H-passivated 4H-SiC(000-1), neutral Al atom on Si's site, surface cell area 0.98 nm²; r2SCAN+rVV10; mean length of the Al atom's bonds to the host (in the second atomic layer) 1.98 Å; mean length of the Al atom's bonds to the host (in the fourth atomic layer) 1.98 Å; mean length of the Al atom's bonds to the host (in the sixth atomic layer) 1.98 Å
CrO3F⁻ (aq), tetrahedral geometry, singlet state; ωB97M-V/SMD//B3LYP-D4 with no outer waters; Wiberg bond order from Cr to F 0.55; Wiberg bond order from Cr to oxo 1.59
Ti(NH3)Br4* dissociation to Ti(NH3)Br3* + Br* on the TiN(100) surface exposing both N and Ti; rev-vdW-DF2 (remark: this method missed its lab check); activation barrier from the adsorbed reactant 0.75 eV
aqueous half-reaction [RuF2(OH)2(H2O)2] + e⁻ ⇌ [RuF2(OH)2(H2O)2]⁻; ωB97M-V/C-PCM//B3LYP-D4 with no outer waters and a literature proton hydration energy (remark: the same calculation in ωB97M-V/SMD missed its lab check); standard reduction potential vs SHE 0.28 V